Formula	Symmetry	System	Theory	Remark	Result
Mg2CuHg3O6	No. 12	-	MACE-MPA-0 (machine-learned potential)	-	bulk modulus B 91 GPa
Ti2ZrMoS8	No. 10	-	HSE12	-	maximum local spin moment 1.556 μB
BiGaSeO6	No. 149	-	PET-OMAD-S+D3(BJ) (machine-learned potential)	-	elastic stiffness c44 76.71 GPa; polycrystalline Poisson's ratio ν (Hill average) 0.304; longitudinal sound velocity v_l (polycrystalline) 5.888 km/s; transverse wave speed c_T in a polycrystalline solid 3.122 km/s; Debye temperature from elastic wave velocities 456.0 K
PtS (platinum(II) sulfide)	No. 84	+2% biaxial strain in the (100) plane	PBEsol	-	E(ε) − E(0) 8.650 meV per atom; mean in-plane stress (negative in compression) 4.076 GPa
CrZn12	Im-3	-	BLYP	not the ground state	net magnetic moment μ 0.21 μB/atom
InAlTe3	No. 221	-	LDA	doubtful: it includes the strain energy of another functional's geometry	formation enthalpy 0.08 eV/atom
Cu4AlInS6	Cm	-1% uniaxial strain along [001]	rev-vdW-DF2	-	mean density of states in a window of roughly ±0.4 eV centred on E_F 0.519 states/eV per atom
Fe3Sn4	No. 12	at 1.5 GPa	r²SCAN	-	mean density of states in a window of roughly ±0.4 eV centred on E_F 0.471 states/eV per atom; maximum local spin moment 2.643 μB